| Crystal | Theory | Result |
|---|---|---|
| VV⁰ defect with side-site Ge and back-site Sn in cubic SiC strained by (+2%, +2%, +1%) | PBE spin-spin tensor | D_ZFS 1344 MHz |
| diamond NV⁻ (cap-site Si) | PBE (216 sites) | D_ZFS 2148 MHz; rhombic zero-field splitting parameter E 245 MHz; isotropic hyperfine coupling of ¹³C at C1 120 MHz; anisotropic hyperfine constant b of ¹³C at C1 29.6 MHz |